Simulation summary

r2SCAN run on Cd₂SrNa₂ (space group I4/mmm, No. 139), neutral point defect V_Cd, Cd-rich finished: unrelaxed formation energy = 0.57 eV
r²SCAN+rVV10 with HSE06 band edges run on iodyl disulfate (space group P2₁/c, No. 14), point defect V_O, defect on 4e at 0.08, 0.67, 0.68, at the chemical potentials of the phases the host would decompose to (remark: further charges may be stable) finished: formation energy with Fermi level in mid gap = 0.53 eV
r²SCAN with HSE06 band edges run on HfBa₂O₄ (space group I4/mmm, No. 139), point defect Ba_Hf (remark: further charges may be stable) finished: transition level above valence band (-1/-2) = 1.78 eV, transition level below conduction band (-1/-2) = 3.08 eV
HSE06 run on Sr₆YRhB₆O₁₈ (314̄2) (space group R3̄, No. 148), outermost layer Sr (out of Sr₂BO), subsurface O, half a layer of O, half a layer of O, SrBO (out of Sr₂BO) and SrB₂O₃, from the bulk band edges finished: ionization energy = 5.91 eV